Compound	Symmetry	Case	Method	Remark	Largest on-site spin moment [μ_B]
In2BP3	I-4m2, No. 119	substitutional Fe impurity at the In site (Fe_In), 1 in 10	GGA-PBEsol	-	0.869
(11-20) BaMnP2S8 surface	P-3, No. 147	8.7 Å film	r2SCAN+rVV10	doubtful: the cell isn't fully relaxed	3.844
MnSb2O6	P-31m	(11-20) surface, 7.8 Å film	LDA+U	-	4.654
Ta2VO6	C2/m	-	r²SCAN	-	2.376
NaTl2CrCl6	P-3m1	(11-20) surface, 10.3 Å film	r²SCAN	-	2.821
NiNbO4	I41md	(100) surface, 9.8 Å film	HSE	-	1.638
Rb2Mn3Se4	Ibam, No. 72	-	GGA-PBEsol	not the ground state	4.323
Co2Ge3O8	C2/m, No. 12	-	HSE12s	-	2.709
KZnB3O6	P-1, No. 2	substitutional Bi impurity at the Zn site (Bi_Zn), 1 in 4	HSE	doubtful: two programs disagree under PBEsol	0.177
Rb2CrF5	P4/mmm, No. 123	-	v2-sregTM	-	2.764
(100) K2MnI5 surface	I4mm, No. 107	4.2 Å film	r2SCAN+rVV10	-	4.089
K2MnReF12	R-3m, No. 166	-	HSE	-	2.893
K2NiF4-type Rb2NiF4	-	-	r²SCAN	-	1.726
NpO2	Fm-3m	(110) surface, 7.5 Å film	GGA-PBEsol	-	2.586
beta-magnesium molybdate	-	substitutional P impurity at the Mg site (P_Mg) (site 1 of 2), 12.5% P	B3LYP	doubtful: differences from other cells or methods may come from unequal k-meshes, smearings or other settings	0.470
ScVAsPO8	Cm	-	revPBE0	-	1.874
(110) Cs2TlRuF6 surface	Fm-3m, No. 225	9.8 Å film	HSE	-	0.741
(110) Cs2MnBr6 surface	Fm-3m, No. 225	11.2 Å film	GGA-PBEsol	-	2.963
wolframite-type ScTaO4	P2/c	Re substituting for Ta, 1 in 4	MN15	doubtful: differences from other cells or methods may come from unequal k-meshes, smearings or other settings	1.779
Fr2HCl	R-3m, No. 166	neutral Fr interstitial (Fr_i), 28-atom cell	HSE	-	0.014
Sc4Al3N7	Cm, No. 8	neutral Sc vacancy (V_Sc) (site 1 of 4), 42-atom cell	r2SCAN+D3(BJ)-ATM	-	0.206
Cs2FeF6	P-3m1	-	HSE	-	1.996
Gd6BiO12	R-3, No. 148	neutral Cu interstitial defect (Cu_i), 38-atom cell	r²SCAN	-	6.906
MgVO2	I41/amd, No. 141	-	HLE17	-	2.688